1. the reaction Cu(cod)* → Cu* + cod* on Al/Cu-terminated η2-CuAl(001) (axes b < c < a), cod: 1,5-cyclooctadiene: rev-vdW-DF2 length of the breaking Cu-C bond in the transition state 4.13 Å, absolute value of the transition-state imaginary frequency, frozen slab 39 1/cm, transition-state net Bader charge of the adsorbate -1.63 e, ΔZPE‡ (forward) -0.02 eV